Calculated properties

HSE06 ΔSCF on r2SCAN+rVV10 geometries predicts that a surface O atom (bonded to 2 Hf, and to C of the adsorbate; level with the adsorbate-free surface's top heavy atom) beside intact adsorbed hexafluoroacetylacetone (enol) on bare m-HfO2(-111) surface (surface coverage 0.76 nm⁻²) (remark: its lab check passed, but had no case like this; at best metastable, as a reacted form is lower) has a core-level O 1s binding energy (from the vacuum level of the adsorbate-free surface, calibrated to one measured line) of 537.14 eV and a core-level O 1s binding-energy shift (relative to the substrate's own line) of 1.66 eV.
HSE06 ΔSCF on r2SCAN+rVV10 geometries predicts that a surface O atom (bonded to Si, and to Hf of the adsorbate; 0.4 Å below the adsorbate-free surface's top heavy atom) beside the adsorbed product of the step O-Hf(NEtMe)3* + O3 → O-Hf(NEtMe)2(NMeCHMe-OOOH)* (earlier: Hf(NEtMe)4 binds at O-H and loses NEtMe as HNEtMe) on α-cristobalite SiO2(101) surface with 4.9 single silanol groups per nm² (surface coverage 0.61 nm⁻²) (remark: its lab check passed, but had no case like this; the product may have lower forms) has a core-level O 1s binding energy (from the vacuum level of the adsorbate-free surface, calibrated to one measured line) of 536.34 eV and a core-level O 1s binding-energy shift (relative to the substrate's own line) of -1.61 eV.
PBEsol ΔSCF on r2SCAN+rVV10 geometries gives an O atom (in a molecule with no bond to the surface; bonded to H and C; accepting an H bond from O, donating an H bond to O) of intact adsorbed acetylacetone (enol) on hydroxylated (0001) surface of α-Al2O3 with a bridging OH density of 15.3 nm⁻² (surface coverage 0.73 nm⁻²) a core-level O 1s binding energy (from the vacuum level of the adsorbate-free surface, calibrated to one measured line) of 537.98 eV and a core-level O 1s binding-energy shift (relative to the substrate's own line) of 3.64 eV.